Within scalar-relativistic r2SCAN, an isolated pair of neutral V atoms (lowest electronic state found, spin-unrestricted) (remark: spin-contaminated, so the true ground state's may differ) is found to have a number of excess majority-spin electrons at a distance of 0.2 Å of 0.00 and a number of excess majority-spin electrons at a distance of 1.6 Å of 2.
The reaction MoCl5 → MoCl4* + Cl* at a full inhibitor layer of 3-hexyne (bound by hexyne → C6H9* + ½ H2; 3.4 per nm²) on bare W(110) (1.48 nm² cell) was studied in r2SCAN+rVV10 (remark: the inhibitors move aside, over an unknown barrier), where its Mo–Cl distance of the forming or breaking bond in the activated complex equals 3.87 Å, its Mo–W distance of the forming or breaking bond in the activated complex equals 2.61 Å and its Cl–W distance of the forming or breaking bond in the activated complex equals 3.57 Å.
a substrate-free HfO<sub>2</sub> film with a thickness of 6 cation layers, cut parallel to the (100) plane of the polar Pca21 crystal (La-doped in the second cation plane, 2 Hf replaced and 1 O removed per 1×2 cell of 51 Å², no adsorbates, polar axis c) was studied in PBEsol on r2SCAN+rVV10 geometries (remark: not checked against measurements; includes a move of the O vacancy to the surface), where its solution energy (hexagonal La<sub>2</sub>O<sub>3</sub> consumed, monoclinic HfO<sub>2</sub> formed) equals 0.395 eV per La and its change in E<sub>vac</sub>(dopant side) − E<sub>vac</sub>(far side) due to doping equals -0.09 eV.
Within harmonic transition-state theory on rev-vdW-DF2, Mo(CO)(NO)(a) → Mo(NO)(a) + CO(a) on the molybdenum (321) surface (remark: this method missed its lab check on barriers; a ligand is bound by another atom than usual; a lower path, on which other bonds change too, may exist) is found to have a log10 of the site-normalized backward rate constant in s⁻¹ at unit coverages, 300 °C of 8.7.
A Zn atom (bonded to 4 O; 3.41 Å from the defect) at interstitial H (charge -1; as H on metal; nearest metals Zn at 1.6 Å, Zn at 1.7 Å, In at 3.2 Å, In at 3.4 Å and Zn at 3.4 Å) in low-density amorphous structure of InGaZnO<sub>4</sub> at 5.53 grams per cubic centimetre was studied in r2SCAN (remark: such values missed their lab check; a learned potential made the glass; usually not the lowest form at this charge), where its ⁶⁷Zn C_Q equals -16.9 MHz and its EFG tensor asymmetry equals 0.09.
the gas-phase DEA reaction e⁻ + SiF → Si⁻ + F was studied in CCSD(T)//ωB97X-D3(BJ) (remark: not checked against measurements), where its thermochemical threshold E<sub>th</sub>(0 K) equals 4.64 eV.
the reaction AlH3(N(CH3)3)(g) → AlN(s) + 3 CH4(g) was studied in rev-vdW-DF2 (remark: this method missed its lab check, putting depositions too far uphill), where its E<sub>elec</sub>(products) − E<sub>elec</sub>(reactants) equals -4.87 eV, its thermodynamic driving force as ΔG of reaction at 200 °C, each gas at 1 bar equals -5.97 eV, its thermodynamic driving force as ΔG of reaction at 300 °C, each gas at 1 bar equals -6.21 eV and its thermodynamic driving force as ΔG of reaction at 400 °C, each gas at 1 bar equals -6.44 eV.
cobalt metal [No. 194] (compressed along the [10-10] axis, cell otherwise free to relax) was studied in PBEsol, where its dilatation ΔV/V<sub>0</sub> at an applied compressive strain of 9% equals -1.7 %, its dilatation ΔV/V<sub>0</sub> at an applied compressive strain of 9.2% equals -1.6 %, its dilatation ΔV/V<sub>0</sub> at an applied compressive strain of 9.5% equals -1.4 % and its dilatation ΔV/V<sub>0</sub> at an applied compressive strain of 10% equals -0.2 %.
Nb_W defect in a free-standing 2H-WS<sub>2</sub> monolayer was studied in HSE06, where its equilibrium charge state at midgap equals -1 e, its maximum stable charge state equals 0.00 e and its lower end of the range of stable charges equals -1 e.
Within transition-state theory on rev-vdW-DF2//r2SCAN+rVV10, TaCl5 adsorbed on Ru (0001), bare (simulation cell cross-section 1.01 nm²) (remark: this method missed its lab check on desorption) is found to have a k<sub>B</sub> T² d ln k<sub>des</sub>/dT for molecular desorption at 250 °C of 3.37 eV, a 150 °C rate constant for desorption as the intact molecule, as log10(k/s⁻¹) of -22.5, a 250 °C rate constant for desorption as the intact molecule, as log10(k/s⁻¹) of -14.8, a 350 °C rate constant for desorption as the intact molecule, as log10(k/s⁻¹) of -9.6 and a 450 °C rate constant for desorption as the intact molecule, as log10(k/s⁻¹) of -5.9.
Within HSE06 on r2SCAN geometries, a Ga atom (bonded to 4 O at 1.78 to 1.92 Å) in amorphous In-Ga-Zn-O (In:Ga:Zn = 1:3:6) (pristine structure from quench run 2) (remark: such values missed their lab check; a learned potential made the glass) is found to have a C_Q (e²qQ/h) of ⁷¹Ga of -22.7 MHz.
the gas-phase reaction Pb(OEt)4 → Pb(OH)(OEt)3 + C2H4 was studied in ωB97M-V//PBE0-D3(BJ) (remark: not checked against measurements), where its reaction enthalpy at 298 K equals 59.0 kJ mol⁻¹, its free energy change ΔG for the reaction at 298 K, 1 bar equals 9 kJ mol⁻¹, its free energy change ΔG for the reaction at 500 K, 1 bar equals -28 kJ mol⁻¹ and its free energy change ΔG for the reaction at 700 K, 1 bar equals -65 kJ mol⁻¹.
Within HSE06, interstitial H in amorphous Ga-Zn oxide (Ga:Zn = 1:2) (156-atom sample no. 6, Fermi level at the conduction band minimum, against ½H2) (remark: a learned potential made the glass; not checked against measurements) is found to have a minimum formation energy among the sites for charge +1 of -0.55 eV and a minimum formation energy across sites in the -1 charge state, excluding non-hydride configurations at -1 of -0.18 eV.
Within transition-state theory on r2SCAN+rVV10, the reaction C3H9OSi* + H2 → C3H10OSi + H* at a full inhibitor layer of chlorotrimethylsilane (bound by SiMe3Cl + H* → SiC3H9* + HCl; 2.7 per nm²) on amorphous Al2O3 with 7.2 OH per nm² (1.11 nm² cell, gas at 10 Pa) (remark: this method missed its lab check on layers' densities and losses; one patch of a glass that a learned potential made; other bonds change too; the slab has a lower form) is found to have a log k<sub>b</sub> (base 10, backward reaction, s⁻¹) at 250 °C of 7.9, an E<sub>a</sub>,des of the gaseous product at 250 °C (Arrhenius) of 1.14 eV, a log10(A<sub>des</sub> / s⁻¹) for the gaseous product at 250 °C of 18.4 and a lg(k<sub>des</sub>/s⁻¹) for gaseous product desorption, T = 250 °C of 7.4.
Y-doped monoclinic HfO<sub>2</sub> (P21/c) with Y on 6.25% of cation sites and charge-compensating vacancies on 1.56% of O sites (film constrained in plane to the (001) net of the polar phase, biaxially strained by -1%, own lowest-energy orientation, alloy modeled by one Hf<sub>30</sub>Y<sub>2</sub>O<sub>63</sub> SQS) was studied in r2SCAN+rVV10 (remark: not checked against measurements), where its shortest axis of the pseudocubic unit cell equals 4.984 Å, its intermediate pseudocubic lattice parameter equals 5.192 Å and its length of the longest pseudocubic cell edge equals 5.305 Å.
An O atom (neighbours Ga at 1.84 Å (which has 3 O), Ga at 1.87 Å (4 O), Ga at 1.94 Å (5 O); 2.93 Å from the defect) at an O vacancy holding one H (charge 0; as H on metal; the missing O was bonded to 2 Ga and 1 Zn; nearest metals Ga at 1.7 Å, Ga at 1.8 Å, Zn at 2.4 Å, Ga at 2.9 Å and Ga at 3.1 Å) in amorphous Ga-Zn oxide (Ga:Zn = 5:1) was studied in LAK on r2SCAN geometries (remark: not checked against measurements; a learned potential made the glass; this form is never the stable one in HSE06), where its ¹⁷O isotropic hfcc equals -42.3 MHz, its ¹⁷O hyperfine principal value (smallest in magnitude) equals -31.1 MHz, its principal ¹⁷O HFCC (middle in magnitude) equals -31.3 MHz and its largest-magnitude principal value of the ¹⁷O hyperfine tensor equals -64.5 MHz.